Simulation summary

- the aqueous oxidation of the Ge-Si bond of GeH2(OH)-SiH3 (a cluster model of SiGe) by ClO⁻, 3 further explicit waters, etchant at 1 mol/L, multistep oxidation: ωB97M-V/SMD//B3LYP-D4 (remark: this method missed its lab check; no saddle was found, so a constrained structure stands in for it) ΔG‡(TS1) vs. separated reactants (Ge–O formation, 25 °C) 39.0 kJ mol⁻¹
- aqueous cleavage of the Si-C bond of SiF3-C≡CH (a cluster model of a low-k film, as made or after a plasma) by water, associative pathway in pure water, 3 extra explicit H2O: r²SCAN-D4/SMD//B3LYP-D4 (remark: this method missed its lab check; no saddle was found, so a constrained structure stands in for it; in ωB97M-V/SMD it lies below a neighboring minimum, so is no barrier from that side) ΔG‡(TS1) vs. separated reactants (Si–O formation, 25 °C) 16.1 kJ mol⁻¹
- the aqueous cleavage of the Si-Si bond of SiH-Si at a corner of a ten-atom cage cut from silicon and capped with H, as on a (111) face (a cluster model of silicon) by F⁻ with NH4⁺, 3 further explicit waters, etchant at 1 mol/L, its parts already together, direct path with no adduct: PBE0-D3(BJ)/SMD//B3LYP-D4 (remark: this method missed its lab check; no saddle was found, so a constrained structure stands in for it) Gibbs free energy change from the isolated reactants to the first transition state, where the silicon–fluorine bond forms and the silicon–silicon bond breaks, at 25 °C 122.0 kJ mol⁻¹
- cleavage of the Si-N bond in Si(NH2)F2-N(SiH3)2 (Si3N4 cluster model) by aqueous HF in the presence of HCl, associative mechanism, 3 additional explicit waters, preformed etchant complex at 1 mol/L: r²SCAN-D4/SMD//B3LYP-D4 (remark: this method missed its lab check; in ωB97M-V/SMD it lies below a neighboring minimum, so is no barrier from that side) Gibbs free energy difference ΔG at 25 °C of transition state 1 (Si-F formation accompanied by H transfer) with respect to the sum of the isolated reactants 14.9 kJ mol⁻¹, relative Gibbs energy of the third transition state (hydrogen transfer, 25 °C, separated reactants = 0) -45.2 kJ mol⁻¹
- Si-O bond-breaking step in wet etching of low-k SiCOH (modeled by the Si(OSiH3)(CH3)2-OSiH3 cluster) by aqueous H2PO4⁻, 3 additional explicit H₂O, etchant at 1 mol L⁻¹, associative reaction path: PBE0-D3(BJ)/SMD//B3LYP-D4 (remark: this method missed its lab check; no saddle was found, so a constrained structure stands in for it; in ωB97M-V/SMD it lies below a neighboring minimum, so is no barrier from that side) ΔG‡(TS1) vs. separated reactants (Si–O formation, 25 °C) 70.0 kJ mol⁻¹
- peroxyacetic acid/HF oxidation of the Si-Si bond in the silicon cluster model Si(SiH3)2F-SiH3, in water, 3 more explicit waters, c(etchant) = 1 mol/L, etchant preassembled, oxidation in multiple steps: LC-ωPBE-D3(BJ)/SMD//B3LYP-D4 (remark: this method missed its lab check; in ωB97M-V/SMD it lies below a neighboring minimum, so is no barrier from that side) Gibbs free energy difference ΔG at 25 °C of transition state 1 (Si-O formation accompanied by H transfer) with respect to the sum of the isolated reactants 36.8 kJ mol⁻¹
- HF-assisted oxidation by H2O2 in water of the Si-Ge bond in a Si(OH)3-GeH3 cluster representing SiGe, 3 more explicit waters, c(etchant) = 1 mol/L, etchant preassembled, oxidation in multiple steps: ωB97M-V/C-PCM//B3LYP-D4 (remark: this method missed its lab check; in ωB97M-V/SMD it lies below a neighboring minimum, so is no barrier from that side) Gibbs free energy difference ΔG at 25 °C of transition state 1 (Si-O formation accompanied by H transfer) with respect to the sum of the isolated reactants 74.2 kJ mol⁻¹
- the aqueous cleavage of the Ge-Ge bond of Ge(OGeH3)2(GeH3)-GeH3 (a cluster model of germanium under its native oxide) by water, 3 further explicit waters, in pure water, associative path: PBE0-D3(BJ)/SMD//B3LYP-D4 (remark: this method missed its lab check; in ωB97M-V/SMD it lies below a neighboring minimum, so is no barrier from that side) G(TS1) − ΣG(isolated reactants) at 25 °C (Ge–O bond formation and 2 H transfers) 94.7 kJ mol⁻¹, relative Gibbs energy of the third transition state (hydrogen transfer, 25 °C, separated reactants = 0) 109.9 kJ mol⁻¹
- H3PO4-mediated In–N bond scission in the InN model cluster In(OH)2(H2O)-NHIn(OH)2(H2O) in water, 3 additional explicit water molecules, 1 M etchant, pathway in which the metal first binds the incoming group: PBE0-D3(BJ)/SMD//B3LYP-D4 (remark: this method missed its lab check; includes the metal's uptake of water; the metal may hold too few waters; forms with a further bridge, which can be much lower, were left out) ΔG‡(TS1) vs. separated reactants (In–O formation, 25 °C) -60.7 kJ mol⁻¹, G(intermediate) − G(separated reactants) at 25 °C (bond intact, new non-aqua ligand on the metal) -102.7 kJ mol⁻¹, ΔG_TS2 (In-N breaking + H transfer, T = 25 °C, relative to the free reactants) -30.2 kJ mol⁻¹, Gibbs free energy change from the separated reactants to the product complex at 25 °C -110.0 kJ mol⁻¹
- HF-mediated Si–O bond scission in the SiGe model cluster Si(GeH3)3-OH in water, 3 additional explicit H₂O, etchant at 1 mol L⁻¹, associative reaction path: LC-ωPBE-D3(BJ)/SMD//B3LYP-D4 (remark: this method missed its lab check; in ωB97M-V/SMD it lies below a neighboring minimum, so is no barrier from that side) G(TS1) − ΣG(isolated reactants) at 25 °C (Si–F bond formation and 2 H transfers) 61.0 kJ mol⁻¹
- Si–N bond cleavage by F⁻ in the silicon nitride cluster model SiF3-N(SiH3)2 in aqueous solution, 6 additional explicit H₂O, etchant at 1 mol L⁻¹, associative reaction path: ωB97M-V/SMD//B3LYP-D4 (remark: this method missed its lab check; no saddle was found, so a constrained structure stands in for it) ΔG‡(TS1) vs. separated reactants (Si–F formation, 25 °C) 17.7 kJ mol⁻¹
- the aqueous cleavage of the Al-Sb bond of Al(OH)2(H2O)-SbH2 (a cluster model of AlSb) by acid hydrolysis with H3O⁺, 3 further explicit waters, etchant at 1 mol/L, hydrolysis: ωB97M-V/SMD//B3LYP-D4 (remark: this method missed its lab check; includes the metal's uptake of water; the metal may hold too few waters) free energy of TS1 with respect to the isolated reactants, Al-Sb rupture, 25 °C 13.8 kJ mol⁻¹, Gibbs energy of the intermediate with respect to the separated reactants at 25 °C, broken-bond species with no new non-water group on the metal -21.6 kJ mol⁻¹, ΔG of TS2 vs. separated reactants (H transfer, 25 °C) -13.0 kJ mol⁻¹, Gibbs free energy change from the separated reactants to the product complex at 25 °C -84.1 kJ mol⁻¹
- aqueous cleavage of the Si-O bond of Si-OH at a bridgehead of the cage Si(OSiH2O)3SiH (a cluster model of SiO2) by acid hydrolysis with H3O⁺, 3 additional explicit H₂O, etchant at 1 mol L⁻¹, associative reaction path: ωB97M-V/C-PCM//B3LYP-D4 (remark: this method missed its lab check; in ωB97M-V/SMD it lies below a neighboring minimum, so is no barrier from that side; probably too high, as the hydronium must stay beside the bond) Gibbs free energy difference ΔG at 25 °C of transition state 1 (Si-O formation accompanied by H transfer) with respect to the sum of the isolated reactants 84.3 kJ mol⁻¹, ΔG_TS2 (Si-O breaking + H transfer, T = 25 °C, relative to the free reactants) 86.1 kJ mol⁻¹
- reaction in water of the HF2⁻ anion with the silicon nitride model compound SiF3-NHSiH3 to break the Si–N bond, 6 additional explicit H₂O, etchant at 1 mol L⁻¹, associative reaction path: LC-ωPBE-D3(BJ)/SMD//B3LYP-D4 (remark: this method missed its lab check; in ωB97M-V/SMD it lies below a neighboring minimum, so is no barrier from that side; the vibrations don't confirm a saddle) ΔG‡(TS1) vs. separated reactants (Si–O formation, 25 °C) 25.0 kJ mol⁻¹
- silicon–hydrogen bond cleavage by the NH2O⁻ ion in water for silicon modeled as a Si(SiH3)F2-H cluster, 3 additional explicit H₂O, etchant at 1 mol L⁻¹, associative reaction path: DLPNO-CCSD(T)/CBS//B3LYP-D4 plus ωB97M-V/SMD solvation (remark: this method missed its lab check; in ωB97M-V/SMD it lies below a neighboring minimum, so is no barrier from that side) Gibbs free energy difference ΔG at 25 °C of transition state 1 (Si-O formation accompanied by H transfer) with respect to the sum of the isolated reactants 27.2 kJ mol⁻¹
- the aqueous cleavage of the Si-Ge bond of Si(OH)-Ge at a corner of a ten-atom cage cut from silicon and capped with H, as on a (111) face, with Si elsewhere (a cluster model of SiGe) by water, 3 further explicit waters, in pure water, direct path with no adduct: PBE0-D3(BJ)/SMD//B3LYP-D4 (remark: this method missed its lab check; in ωB97M-V/SMD it lies below a neighboring minimum, so is no barrier from that side) free energy of TS1 with respect to the isolated reactants at 25 °C (Si–O bond forming, Si–Ge bond breaking, hydrogen transfer) 60.6 kJ mol⁻¹
- SiHF2-SiH3 + ClO⁻ reaction in water (Si–Si bond oxidation, silicon cluster model), with 3 extra water molecules treated explicitly, 1 mol L⁻¹ etchant, oxidation via a multistep mechanism: ωB97M-V/C-PCM//B3LYP-D4 (remark: this method missed its lab check; the vibrations don't confirm a saddle) ΔG‡(TS1) vs. separated reactants (Si–O formation, 25 °C) 24.9 kJ mol⁻¹
- Hf–O bond cleavage by HF in the hafnium silicate cluster model Hf(OH)3-OSi(OH)3 in aqueous solution, 3 additional explicit water molecules, 1 M etchant, pathway in which the metal first binds the incoming group: PBE0-D3(BJ)/SMD//B3LYP-D4 (remark: this method missed its lab check; includes the metal's uptake of water; the metal may hold too few waters; forms with a further bridge, which can be much lower, were left out) ΔG‡(TS1) vs. separated reactants (Hf–F formation, 25 °C) -5.3 kJ mol⁻¹, free energy of the third transition state (Hf-O bond breaking) with respect to the isolated reactants at 25 °C -13.1 kJ mol⁻¹
- HF-mediated Ti–O bond scission in the TiO2 model cluster Ti(OH)3-OTi(OH)3 in water, 1 supplementary explicit water, [etchant] 1 mol/L, the new group coordinating to the metal as the first step: LC-ωPBE-D3(BJ)/SMD//B3LYP-D4 (remark: this method missed its lab check; in ωB97M-V/SMD it lies below a neighboring minimum, so is no barrier from that side; includes the metal's uptake of water; the metal may hold too few waters; forms with a further bridge, which can be much lower, were left out) Gibbs free energy difference ΔG at 25 °C of transition state 1 (Ti-F formation accompanied by H transfer) with respect to the sum of the isolated reactants 17.0 kJ mol⁻¹
- HF-assisted oxidation by H2O2 in water of the Ge-Si bond in a Ge(SiH3)3-SiH3 cluster representing SiGe, 3 more explicit waters, c(etchant) = 1 mol/L, etchant preassembled, oxidation in multiple steps: ωB97M-V/SMD//B3LYP-D4 (remark: this method missed its lab check; in ωB97M-V/SMD it lies below a neighboring minimum, so is no barrier from that side) G(TS1) − ΣG(isolated reactants) at 25 °C (Si–O bond formation and 2 H transfers) 97.2 kJ mol⁻¹
- Si–H bond scission by HF(aq) in the SiH(GeH3)(OH)–H cluster model of SiGe, 3 additional explicit H₂O, etchant at 1 mol L⁻¹, associative reaction path: DLPNO-CCSD(T)/CBS//B3LYP-D4 plus ωB97M-V/SMD solvation (remark: this method missed its lab check; in ωB97M-V/SMD it lies below a neighboring minimum, so is no barrier from that side) G(TS1) − ΣG(isolated reactants) at 25 °C (Si–F bond formation and 2 H transfers) 70.0 kJ mol⁻¹
- the aqueous cleavage of the Si-N bond of SiF3-N(SiH3)2 (a cluster model of silicon nitride) by OH⁻, 6 further explicit waters, etchant at 1 mol/L, associative path: r²SCAN-D4/SMD//B3LYP-D4 (remark: this method missed its lab check; no saddle was found, so a constrained structure stands in for it) G(TS1) − ΣG(isolated reactants) at 25 °C (Si–O bond formation and 2 H transfers) 31.7 kJ mol⁻¹
- OH⁻(aq) with N(CH3)4⁺(aq) cleaving the Si-Si bond of SiHF-Si on an edge of a ten-atom silicon cluster capped with H modelling a (100) surface, associative mechanism, 3 additional explicit waters, preformed etchant complex at 1 mol/L: LC-ωPBE-D3(BJ)/SMD//B3LYP-D4 (remark: this method missed its lab check; no saddle was found, so a constrained structure stands in for it) Gibbs free energy difference ΔG at 25 °C of transition state 1 (Si-O formation accompanied by H transfer) with respect to the sum of the isolated reactants 25.7 kJ mol⁻¹, ΔG(TS2, Si–Si cleavage) vs. separated reactants at 25 °C -0.1 kJ mol⁻¹
- oxidative attack of H2O2 on the Si–Si bond of Si(OH)3–SiH(SiH3)2 (a cluster representing silicon) in water, with 3 extra water molecules treated explicitly, 1 mol L⁻¹ etchant, oxidation via a multistep mechanism: r²SCAN-D4/SMD//B3LYP-D4 (remark: this method missed its lab check; in ωB97M-V/SMD it lies below a neighboring minimum, so is no barrier from that side) Gibbs free energy difference ΔG at 25 °C of transition state 1 (Si-O formation accompanied by H transfer) with respect to the sum of the isolated reactants 59.4 kJ mol⁻¹